Within DFT (r2SCAN), rhombohedral InGaY₂N₄ in R3m (uniaxially strained by +1.2% along [11-20]) is found to have an energy relative to the unstrained structure of 0.858 meV per atom and a σ (uniaxial, tension positive) of 1.420 GPa. wurtzite BeTe in P63mc (+0.75% biaxial strain in the (11-20) plane) was studied in WC, where its energy relative to the unstrained structure equals 0.877 meV per atom and its half-trace of the in-plane stress tensor (compression negative) equals 1.003 GPa. Within DFT (PBEsol), beta-tellurium trioxide ((11-20) biaxial strain, ε = -1.5%) is found to have an energy relative to the unstrained structure of 5.096 meV per atom and a half-trace of the in-plane stress tensor (compression negative) of -4.778 GPa. hexagonal CdHOBr in P6₃mc (+4.5% biaxial (0001) strain at constant perpendicular cell length) was studied in vdW-DF2, where its energy relative to the unstrained structure equals 20.91 meV per atom and its half-trace of the in-plane stress tensor (compression negative) equals 3.858 GPa. Within DFT (r2SCAN), cubic YPtSb (yttrium platinum antimonide) in F-43m (uniaxially strained by -0.75% along [111]) is found to have an energy relative to the unstrained structure of 0.585 meV per atom and a σ (uniaxial, tension positive) of -1.047 GPa. Within PET-OMAD-S (machine-learned potential), hexagonal diamond silicon in P6₃/mmc ((11-20) biaxial strain, ε = +2%) is found to have an energy relative to the unstrained structure of 9.278 meV per atom and a half-trace of the in-plane stress tensor (compression negative) of 3.657 GPa. rhombohedral Sc₂SbAsO₆ in R3m ((10-10) biaxial strain, ε = +0.8%) was studied in DFT (PBEsol), where its energy relative to the unstrained structure equals 0.713 meV per atom and its half-trace of the in-plane stress tensor (compression negative) equals 0.984 GPa. rhombohedral HfS₂ (hafnium disulfide) in R-3m (uniaxially strained by -0.5% along [0001]) was studied in DFT (LDA), where its energy relative to the unstrained structure equals 0.188 meV per atom and its σ (uniaxial, tension positive) equals -0.195 GPa.